Calculated properties

hydroxylated monoclinic HfO2(-111) surface with 2.3 terminal and 2.3 bridging OH groups per nm², full inhibitor layer of (dimethylamino)trimethylsilane (bound by SiMe3(NMe2) + H* → SiC3H9* + C2H7N), 1.31 nm² surface unit cell, packing density 3.1 molecules/nm²
functional: r²SCAN+rVV10
widest pinhole diameter upon removal of the most weakly adsorbed molecule: 3.2 angstrom
fractional coverage based on van der Waals radii: 0.91
maximum opening diameter: 1.7 angstrom
mean height of the topmost atoms of the molecules above the surface: 3.8 angstrom

clean c-TaN(100), distorted, full inhibitor layer of acetic acid (bound by AcOH → C2H3O2* + ½ H2), 1.54 nm² surface unit cell, packing density 5.2 molecules/nm²
functional: r²SCAN+rVV10
remark: its electronic state is in doubt; r2SCAN+rVV10's magnetism here may be an artefact
widest pinhole diameter upon removal of the most weakly adsorbed molecule: 4.2 angstrom
fractional coverage based on van der Waals radii: 0.83
maximum opening diameter: 1.3 angstrom
mean height of the topmost atoms of the molecules above the surface: 4.0 angstrom

disordered RuO2 on Ru(0001) with an OH density of 3.8 nm⁻² (ruthenium native-oxide model), full inhibitor layer of butylphosphonic acid (bound by BuPO3H2 + OH* → PC4H10O3* + H2O), 1.57 nm² surface unit cell, packing density 3.8 molecules/nm²
functional: r²SCAN+rVV10
remark: one patch of a glass that a learned potential made; sensitive to the site; the layer with a gap isn't in its best packing
widest pinhole diameter upon removal of the most weakly adsorbed molecule: 2.9 angstrom